Computed values

crystal & space group & system & theory & remark & substitution energy [eV] \\
\hline
RhSrBaGe & R3m, no. 160 & substitutional magnesium on the strontium site, 1 in every 7 substituted & r2SCAN & - & 0.76 \\
2H-NbSe2 & P63/mmc & Ge substituting for Se, 1 in 16 & LDA & doubtful: it includes the strain energy of another functional's geometry & 2.46 \\
CdSc2Se4 & I4_1/amd, no. 141 & substitutional titanium on the scandium site, 1 in every 8 substituted & MACE-MPA-0 (machine-learned potential) & - & 1.72 \\
InB2P2As & P3m1, no. 156 & substitutional antimony on the arsenic site, 1 in every 4 substituted & r2SCAN+SOC & - & 0.77 \\
B4PAs2Sb & R3m, no. 160 & substitutional germanium on the boron site (next to 4 As), 1 in every 16 substituted & MACE-MPA-0 (machine-learned potential) & - & 1.04 \\
AlGaMgSe2Te2 & P1, no. 1 & substitutional antimony on the selenium site (site 1 of 2), 1 in every 10 substituted & r2SCAN & - & 2.28 \\
HfGe2SiO8 & Pm, no. 6 & substitutional antimony on the silicon site, 1 in every 4 substituted & PET-OMat-S+D3(BJ) (machine-learned potential) & - & 3.52 \\
Sn2Rh & I4/mcm, no. 140 & substitutional silver on the rhodium site, 1 in every 8 substituted & r2SCAN & doubtful & 1.64 \\
Pt6AgSn & P4/mmm & Li substituting for Ag, 1 in 4 & PBEsol & - & -1.61 \\
NaMnBi & P4/nmm & Sn substituting for Bi, 1 in 8 & PBEsol & - & 0.50 \\
GaNb6Ti & Amm2, no. 38 & substitutional zirconium on the titanium site, 1 in every 4 substituted & HSE06 & - & 0.17 \\
sinoite (Si2N2O) & - & substitutional sodium on the silicon site, 1 in every 12 substituted & MACE-MPA-0 (machine-learned potential) & - & 7.75 \\
AgNCO & R-3, no. 148 & substitutional sulfur on the oxygen site, 1 in every 6 substituted & r2SCAN+D3(BJ)-ATM & - & 0.66 \\
NaBi2TaO6 & R3 & Zr substituting for Ta, 1 in 4 & r2SCAN & - & 0.68 \\
Sn7Ru3 & Im-3m, no. 229 & substitutional cadmium on the tin site (4-fold site), 1 in every 28 substituted & PET-OMat-S (machine-learned potential) & - & 0.79 \\
stannite-type SnCoCu2Se4 & - & substitutional bismuth on the tin site, 1 in every 4 substituted & HSE06 & doubtful: it includes the strain energy of another functional's geometry & 1.27 \\
Cr4ZrHf & F-43m, no. 216 & substitutional vanadium on the chromium site, 1 in every 16 substituted & r2SCAN & - & -0.23 \\
1T-PdTe2 & - & substitutional phosphorus on the tellurium site, 1 in every 18 substituted & r2SCAN+rVV10 & doubtful: it includes the strain energy of another functional's geometry & 0.86 \\
CaNbPd6 & P4/mmm & La substituting for Ca, 1 in 4 & r2SCAN+SOC & doubtful & -0.90 \\
Cu2BaO2 & I4_1/amd, no. 141 & substitutional arsenic on the oxygen site, 1 in every 12 substituted & HSE06 & doubtful: it includes the strain energy of another functional's geometry & 3.99 \\
In3Ag2Au3 & P6_3/mcm, no. 193 & substitutional nickel on the silver site, 1 in every 8 substituted & PET-OMat-S (machine-learned potential) & - & 0.62 \\
HfCuNS & R-3m, no. 166 & substitutional oxygen on the sulfur site, 1 in every 8 substituted & PBEsol & - & -0.72 \\
ScLu3O6 & R-3, no. 148 & substitutional cadmium on the scandium site (site 1 of 2), 1 in every 4 substituted & PBEsol & - & 8.33 \\
SnHf2GeO8 & Cmm2, no. 35 & substitutional gallium on the tin site, 1 in every 4 substituted & PBEsol & - & 1.39 \\